Calculated properties

Task: estimate the PBEsol result for YScCu2Ga2 (P-3m1).
Answer: frequency of the lowest Γ-point optical mode (negative values denote imaginary frequencies) 82.60 cm⁻¹

Q: What does PBEsol give for a Cl substitutional on O in MgLa2NbO6 (R-3) (1 in 18)?
A: The average DOS within approximately ±0.4 eV of the Fermi level is 0.523 states/eV per atom.

Q: What does r2SCAN give for the (11-20) surface of RhPt3 (R-3m) (6.9 Å film)?
A: The calculated energy band gap is 0.00 eV.

Q: What does HSE06@PBE give for the (10-10) surface plane of Ga6SbAs5 (P31m) (12.1 Å film)?
A: The ionization potential (IP) is 5.23 eV.

Task: estimate the BEEF-vdW result for Se substituting for S (site 3 of 4) in Ca2GeS4 (P21) (1 in 16) (remark: doubtful: it includes the strain energy of another functional's geometry).
Answer: substitution energy 0.38 eV

Q: What does PET-OMat-S (machine-learned potential) give for V3TeSe (Cmcm) (remark: doubtful: it includes the strain energy of another functional's geometry)?
A: The ΔHf is -0.35 eV atom⁻¹.

Q: What does PBEsol give for the (10-10) surface plane of HfIrGe (P6_3mc) (11.0 Å film) (remark: doubtful: the cells may differ in a second way, such as a distortion that only some of them made, so their differences needn't come from the stated change)?
A: The WF is 4.81 eV.

Q: What does MS-PBEl give for a neutral Ni interstitial in RuNi3Si8 (Fmmm) (24-atom cell, from the pure elements) (remark: doubtful: it includes the strain energy of another functional's geometry)?
A: The defect formation enthalpy ΔHf is -0.08 eV.

Q: What does r2SCAN+SOC give for a neutral Pt-site vacancy (next to 10 Pt and 2 Te) in Pt8Te (I4/mmm) (27-atom cell, Pt-rich) (remark: doubtful: it includes the strain energy of another functional's geometry)?
A: The defect formation enthalpy ΔHf is -0.07 eV.

Q: What does PBEsol give for Bi2Te2O7 (C2/m)?
A: The average volume per atom is 16.1 Å³ per atom.

Q: What does r2SCAN give for a Mo substitutional on vanadium in Sr3MgV2O9 (P-3m1) (1 in 6)?
A: The net magnetic moment of the simulation cell (spin only) is 1 μ_B and the maximum local spin moment is 0.226 μ_B.

Task: estimate the r2SCAN result for a Zn substitutional on Pt in Pt2NiGa (P4/mmm) (1 in 16).
Answer: substitution energy -0.17 eV

Q: What does r2SCAN give for the (100) surface of Al5NP3As (Imm2) (5.6 Å film)?
A: The conduction band minimum below the vacuum level is 4.96 eV.

Task: estimate the HSE06 result for Fe6Ge2P (P-62m).
Answer: average DOS within approximately ±0.4 eV of the Fermi level 0.317 states/eV per atom, near-EF spin polarization -2.78 % and maximum local spin moment 2.943 μ_B

Task: estimate the rev-vdW-DF2 result for a sheet of HfMoSn3Se10 (Cm) (1 layer).
Answer: WF 5.70 eV

Task: estimate the r2SCAN result for the (0001) surface of Pt3Al2 (P63/mmc) (19.4 Å film).
Answer: surface energy γ 1.15 J/m2